When ScPtZn (space group Cmcm, orthorhombic) is calculated with r2SCAN, harmonic, the lowest zone-centre optical mode frequency calculated with r2SCAN (negative if imaginary) is 93 cm^-1, the r2SCAN wavenumber of the highest optical mode at Γ excluding the non-analytical term is 244 cm^-1, the lowest phonon frequency at cell-doubling wave vectors from r2SCAN (negative values denote imaginary modes) is 59 cm^-1, the largest-magnitude imaginary frequency in the r2SCAN phonon spectrum (shown as negative, 0 if none) is 0 cm^-1, the max. phonon freq. (r2SCAN) is 249 cm^-1 and the average phonon frequency (r2SCAN) is 150 cm^-1.

When Tm3Os (space group Pnma) is calculated with r2SCAN with the coupling to phonons, the linear specific heat coefficient at the r2SCAN level is 8.34 mJ/(mol K²).

When Mg4Ti7VO16 (space group R-3m, rhombohedral) (wavelength: 633, thickness: 10) is calculated with r2SCAN, for the best-conducting or the mean polarisation (remark: above a zero of ε1 at 0.42 eV that is too damped to count), the energy of the lowest-lying plasmon mode for the most conducting or the mean polarization is 2.08 eV.

When Li2Cd3GeTe3Se2S (space group P1, triclinic) is calculated with r2SCAN+rVV10, the calculated E_gap is 1.19 eV.

We ran HSE06+D3 on Sn2Sb2Te2S3 (space group P-3m1, trigonal) (remark: without spin-orbit coupling) and found that its calculated E_gap is 0.00 eV.

We ran perturbation theory (r2SCAN) on AgInTe2 (space group I-42d) (temperature: 600, bands: hse06, carriers: holes, doping: 19) and found that its ε_inf specified in the AMSET settings is 9.8.

We ran r2SCAN+rVV10 on SnAs2S2 (space group R-3m, rhombohedral) and found that its theoretical density is 4.54 g/cc, its energy of cohesion is 3.45 eV/atom and its Fermi-level density of states is 0.099 per eV per atom.

When Th6Mn23-type Hf6Co23 is calculated with DFT-r2SCAN, the ΔEf is -0.22 eV/atom.

When TlNbSe3 (space group P212121, orthorhombic) is calculated with r2SCAN+rVV10, the volume is 25.6 Å³ per atom.

When Fe2O(PO4) (space group C2/c) is calculated with r2SCAN+U (remark: without scattering by spins), the lattice thermal conductivity along the a axis at 300 K from the Boltzmann transport equation with r2SCAN+U is 4.88 W/(m K), the κ_lat,b (300 K, BTE, r²SCAN+U) is 4.57 W/(m K), the c-axis lattice thermal conductivity at 300 K from the Boltzmann transport equation with r2SCAN+U is 3.92 W/(m K), the lattice thermal conductivity along the most conductive direction at 300 K (BTE, r2SCAN+U) is 4.90 W/(m K) and the κl,avg (300 K, isotopically pure, BTE, r²SCAN+U) is 4.29 W/(m K).

We ran DFT-r2SCAN on Cd2Si3Se4S4 (space group P-4, tetragonal) and found that its magnetization M is 0.00 μB per atom.

We ran phonons at Γ and the response to a field (r2SCAN) on Ag6Sn9GeP12 (space group I-4, tetragonal) (temperature: 900, bands: hse06, carriers: electrons, doping: 19) and found that its DC dielectric constant specified in the AMSET settings is 19.8 and its ħω_po is 15 meV.

We ran DFT-r2SCAN on CaIn2O4 (space group Fd-3m, cubic) and found that its theoretical density is 5.55 g/cc, its decomposition energy (negative if stable) is 15 meV per atom and its energy of cohesion is 4.84 eV/atom.

When rutile ZnF2 (space group P42/mnm, tetragonal) is calculated with DFT-r2SCAN, the ΔEf is -2.59 eV/atom. Experimentally, it has a formation enthalpy of -764.4 kJ/mol (298 K, fluorine bomb calorimetry).

When LiAl2O4H (space group R-3m, rhombohedral) is calculated with DFT-HSE06, the calculated minimum direct band gap is 8.22 eV.

When LaDyTi2O5S2 (space group C2/m) is calculated with DFT-r2SCAN, the volume is 15.5 Å³ per atom.

We ran DFT-PBEsol on the (311) face of Y4ZrRh2N (space group C2/c, monoclinic) and found that its surface energy is 1.40 J m⁻².

When LiNbO2 (space group P63/mmc) is calculated with DFT-r2SCAN, the compression modulus is 167 GPa.

We ran r2SCANh on scheelite-type BaWO4 (space group I41/a, tetragonal) and found that its ε(0) is 8.5. As measured, it has a static permittivity of 8.2 (ceramic, microwave frequency, sintered).

When Pt2TiO6 (space group Pbcn, orthorhombic) is calculated with DFT-HSE06, the κL along a at 300 K (HSE06, BTE) is 13.56 W/(m K), the κL along b at 300 K (BTE, HSE06) is 22.11 W/(m K), the BTE-predicted c-direction phonon thermal conductivity κph at 300 K in HSE06 is 28.38 W/(m K), the phonon mean free path at 50% cumulative lattice thermal conductivity at 300 K (BTE, HSE06) is 115.5 nm, the orientation-averaged phonon thermal conductivity at 300 K excluding phonon-isotope scattering (BTE with the HSE06 hybrid functional) is 21.55 W/(m K) and the Γ_4ph/Γ_total of heat-carrying modes (300 K, BTE, HSE06) is 3.6 %.

When rhombohedral GeSe (wavelength: 670, thickness: 2500, diameter: 30, bias: 5, gap: HSE06, bands: semilocal) is calculated with AMSET (on r2SCAN's bands), the μe in the photodiode is 218.0 cm²/(V s) and the mobility μp of holes in the photodiode material is 153.7 cm²/(V s).

We ran r2SCAN+rVV10 on BaHg (space group Pm-3m, cubic) and found that its volume is 35.0 Å³ per atom.

We ran r2SCAN+rVV10 on the (010) surface of Ga2Ti2TaNbO12 (space group Cmm2) and found that its ionization potential is 7.72 eV.

When Sc5O4N (space group I4/m) is calculated with DFT-r2SCAN, the theoretical density is 4.53 g/cc, the decomposition energy (negative if stable) is 44 meV per atom and the Fermi-level density of states is 0.36 per eV per atom.